DFT results

monoclinic hafnium dioxide, complex of an indium dopant on a hafnium site and a lanthanum dopant on a hafnium site, charge -1, spin 1/2, about C1 symmetry, nucleus: Hf with 7 O at 2.05 to 2.21 Å, 2.18 Å from the atom with the most spin
functional: r2SCAN on HSE06 geometries
remark: this charge is never the stable one
net unpaired spin inside the atomic Voronoi polyhedron: -0.006 electrons